amorphous HfO2 with 6.7 OH/nm², tetraisopropoxohafnium adsorbed on a full inhibitor layer of (dimethylamino)trimethylsilane (bound by SiMe3(NMe2) + H* → SiC3H9* + C2H7N; 2.5 per nm²), less one molecule per cell,, surface cell area 1.19 nm² by transition-state theory on r2SCAN+rVV10 (remark: not checked against measurements; one patch of a glass that a learned potential made; with estimated vibrations) => Arrhenius activation energy of molecular desorption (250 °C) 1.12 eV, log10 of the prefactor of molecular desorption in s⁻¹ (250 °C) 19.9, log10 of the rate constant of molecular desorption in s⁻¹ (150 °C) 6.5, log10 of the rate constant of molecular desorption in s⁻¹ (250 °C) 9.1, log10 of the rate constant of molecular desorption in s⁻¹ (350 °C) 10.8
bare (0001) face of ruthenium, reaction HfCl4 → HfCl3* + Cl* at a full inhibitor layer of (dimethylamino)dimethyl(octyl)silane (bound by SiMe2(nOct)(NMe2) → SiC12H28N* + ½ H2; 1.9 per nm²), less one molecule per cell,, surface cell area 1.57 nm² by optB88-vdW//r2SCAN+rVV10 (remark: not checked against measurements; the inhibitors move aside, over an unknown barrier; the reference layer relaxed to a lower form; the top may be a constrained point on the way into the layer) => transition-state energy (relative to the separated reactants) -0.70 eV, shift of the transition-state energy by the inhibitor (inhibited less uninhibited surface, each at its best site) 1.55 eV
bare W(110), dimethylbis(methylcyclopentadienyl)hafnium adsorbed on a full inhibitor layer of bis(dimethylamino)dimethylsilane (bound by SiMe2(NMe2)2 → SiC4H12N* + C2H6N*; 1.3 per nm²), less one molecule per cell,, 1.48 nm² cell by transition-state theory on rev-vdW-DF2//r2SCAN+rVV10 (remark: not checked against measurements; the inhibitors move aside, over an unknown barrier; with estimated vibrations) => Arrhenius activation energy of molecular desorption (250 °C) 1.82 eV, log10 of the rate constant of molecular desorption in s⁻¹ (150 °C) -1.5, log10 of the rate constant of molecular desorption in s⁻¹ (250 °C) 2.7, log10 of the rate constant of molecular desorption in s⁻¹ (350 °C) 5.4
bare TiN(100) surface, reaction Cu(dmap)2 → Cu(dmap)* + dmap* (Cu(dmap)2 = bis(1-dimethylamino-2-propoxo)copper), surface cell area 1.78 nm² by rev-vdW-DF2//r2SCAN+rVV10 (remark: r2SCAN+rVV10 missed its lab check on barriers; a higher saddle may lie on the way; a lower path may exist; a structure isn't fully relaxed) => transition-state energy (relative to the separated reactants) -3.34 eV
bare (111) face of copper, reaction Ru(chd)(CO)3 → Ru(chd)(CO)2* + CO* (Ru(chd)(CO)3 = tricarbonyl(1,3-cyclohexadiene)ruthenium) at a full inhibitor layer of pyridine (bound by pyridine → C5H4N* + ½ H2; 4.7 per nm²), less one molecule per cell,, surface cell area 1.48 nm² by optB88-vdW//r2SCAN+rVV10 (remark: not checked against measurements; the inhibitors move aside, over an unknown barrier) => reaction energy (from the separated reactants to the adsorbed products) 1.10 eV
amorphous SiO2 dried to 1.4 free OH per nm², with strained Si atoms exposed, reaction Ru(tmm)(CO)3 → Ru(tmm)(CO)2* + CO (Ru(tmm)(CO)3 = tricarbonyl(trimethylenemethane)ruthenium) at a full inhibitor layer of butanethiol (bound by BuSH → C4H9S* + H*; 0.7 per nm²), surface cell area 1.45 nm² by r2SCAN+rVV10 (remark: an unconfirmed saddle; one patch of a glass that a learned potential made; the slab has a lower form) => reacting Ru-O distance at the transition state 2.67 Å, reacting Ru-C distance at the transition state 2.82 Å